Simulation summary

According to r2SCAN, V6WMo2 in Fmmm has a worst-axis ρ0λ of 6.99 ×10⁻¹⁶ Ω m².

According to r2SCAN, GdAgP₄O₁₂ in P2₁/c has a magnetic moment on the gadolinium atom of 6.89 Bohr magnetons.

At the r2SCAN level, LaMnGa4 in Cmcm shows a largest magnetic moment from the spin density integrated over an atomic sphere of 3.43 Bohr magnetons.

According to r2SCAN, ErNi₂Al₃ in P6/mmm has a Vzz at the Ni nucleus of -1.42 ×10²¹ V/m², an electric field gradient asymmetry η at the nickel nucleus of 0.64, a modulus of the nickel nuclear quadrupole coupling e²Qq/h of 5.58 MHz and a frequency of the uppermost Ni NQR line of 2.97 MHz.

At the r2SCAN level, MgPd₂Ag₂ in C2/m shows an interband ε2 at 3 eV of 8.6 and an interband ε2 at 5 eV of 4.0.

At the r2SCAN+rVV10 level, C₅H₅BF₃NO in P-1 shows an average Bader volume of C of 10.0 Å^3, an average Bader volume of H of 5.1 Å^3, an average Bader volume of B of 1.1 Å^3, an average Bader volume of O of 14.3 Å^3, an average Bader volume of N of 14.1 Å^3 and an average Bader volume of F of 15.5 Å^3.

According to r2SCAN, Ti₂MoZn in P4/mmm has a reflectivity at 450 nm of 57 %, a reflectivity at 550 nm of 52 %, a reflectivity at 633 nm of 51 % and a reflectivity at 650 nm of 52 %.

According to r2SCAN, MgTi₂V in P4/mmm has a density of states at the Fermi level of 0.63 per eV per atom.

At the r2SCAN level, NaCl-type DyS shows a C11 of 262 GPa, a C12 of 28.3 GPa and a C44 of 25.0 GPa.

According to r2SCAN, LaMnAuGe₂ in I-4m2 has a Vzz at the La nucleus of 1.44 ×10²¹ V/m², an electric field gradient asymmetry η at the lanthanum nucleus of 0.00, a modulus of the lanthanum nuclear quadrupole coupling e²Qq/h of 7.19 MHz, a frequency of the uppermost La NQR line of 1.54 MHz, a Vzz at the Mn nucleus of -2.10 ×10²¹ V/m² and an electric field gradient asymmetry η at the manganese nucleus of 0.00.

According to r2SCAN, Li2Ag4P6O18·2H2O in P-1 has an energy offset between the first and second valence bands of 0.14 eV.

According to r2SCAN, NiRh₄CuIn₂ in P4/mmm has a C11 of 301 GPa, a C12 of 98.4 GPa, a C13 of 168 GPa, a C33 of 230 GPa, a C44 of 102 GPa and a C66 of 33.0 GPa.

According to HSE06, Ca₂NiRhO₆ in P2₁/c has a calculated lowest direct bandgap of 1.09 eV.

At the r2SCAN level, NaGeAsO5 in C2/c shows a first-neighbor distance r(Ge–O) of 1.75 Å, a first-neighbor distance r(As–O) of 1.81 Å and a first-neighbor distance r(Na–O) of 2.26 Å.

According to r2SCAN, ZrNb₃(PO₄)₆ in R3 has a cell volume per atom of 14.6 A^3/atom.

At the r2SCAN level, K₃InSi₂O₇ in P6₃/mmc shows a first-neighbor distance r(Si–O) of 1.62 Å, a first-neighbor distance r(In–O) of 2.16 Å and a first-neighbor distance r(K–O) of 2.75 Å.

At the r2SCAN shifted to the HSE06 gap level, Ca₂(BO₃)Cl in P2₁/c shows a refractive index at 589 nm at 45° to the c axis of 1.68, a refractive index for 589 nm light polarised parallel to the b-axis of 1.73 and a n (λ = 589 nm, E at 34° to a) of 1.73.

At the r2SCAN level, CeCd3 in Fm-3m shows an unscreened free-carrier plasma energy ħω_p of 4.50 eV, a lowest plasmon energy ħω_pl of 9.71 eV, a −Re(ε)/Im(ε) at a wavelength of 633 nm of 0.17, a solar-weighted absorptance of an optically thick sample of 43 %, a visible light transmission (VLT) through a 10 nm film of 27 % and an avg. Im ε_inter for λ from 800 to 2500 nm of 26.

According to r2SCAN, MgO2 in Pa-3 has an average Bader volume of Mg of 4.6 Å^3 and an average Bader volume of O of 11.8 Å^3.

According to r2SCAN, Mg6AgSn in P4/mmm has a wavelength at the reflectance minimum of 430 nm and a reflectance at the local minimum of the reflection spectrum of 74 %.

At the r2SCAN+rVV10 shifted to the HSE06 gap level, C₂₈H₂₀Cl₆FeN₄ in P-1 shows a refractive index at 589 nm in a direction 44° from the b axis of 1.69, a 589 nm index of refraction with vibration direction approximately normal to (100) of 1.88 and a refractive index at 589 nm at 37° to the c axis of 2.18.

According to r2SCAN, Hf4Ti3 in P63/m has a real part of the dielectric function at 633 nm of 1.7 and an ε2 at 633 nm of 28.

According to r2SCAN+rVV10, Cs₂Tl₂MgBr₆ in C2/m has an enthalpy of formation of -1.50 eV atom⁻¹.

According to r2SCAN, CoIn4 in Im-3m has an average Co Bader charge of -0.29 e and an average In Bader charge of 0.07 e.